Simulation summary

| compound | system | functional | remark | Fermi-level-independent charge state in the band gap of amorphous InGa3Zn2O8 [e] |
|---|---|---|---|---|
| Ga-site Hf near the a-HfO2/a-InGa3Zn2O8 interface | 0.7 Å into the amorphous InGa3Zn2O8 from interface 2, at a site bonded to 4 O | HSE06 hybrid DFT | one site in one model; shallow levels aren't counted | 1 |